Computed values

According to DFT-HSE06, Pd3Se in #63 has a near-Fermi-level density of states (DOS, window half-width ≈ 0.4 eV) of 0.284 states/eV per atom.
According to OFR2, SrCrNiP2 in I-4m2 has a near-Fermi-level density of states (DOS, window half-width ≈ 0.4 eV) of 0.636 states/eV per atom.
According to BEEF-vdW, an indium-for-germanium substitution (9-fold site) in Y5Ge3 in #69 (sublattice concentration 1/12) has a near-Fermi-level density of states (DOS, window half-width ≈ 0.4 eV) of 0.993 states/eV per atom.
According to DFT-PBEsol, TiZr2N in #12 has a near-Fermi-level density of states (DOS, window half-width ≈ 0.4 eV) of 0.743 states/eV per atom.